Within r2SCAN+rVV10, Mn single atom on pristine 2D hexagonal bilayer SiO$_{2}$, free-standing (at the transition state for crossing the sheet) is found to have a deformation energy of the sheet of 0.17 eV.
Within r2SCAN+rVV10, one Mo atom on free-standing pristine monolayer 1H-WSe2, at 2% biaxial tension (at the transition state for passing through) (remark: the top is a crossing of two electronic states) is found to have a deformation energy of the sheet of 3.58 eV.
V (single atom) / free-standing pristine 1L GaS (at the transition state for crossing the sheet) was studied in r2SCAN+rVV10, where its deformation energy of the sheet equals 3.31 eV.
Within r2SCAN+rVV10, GaS monolayer, free-standing, with one top-side S point vacancy and one Nb atom (at the transition state for crossing the sheet) is found to have a deformation energy of the sheet of 5.89 eV.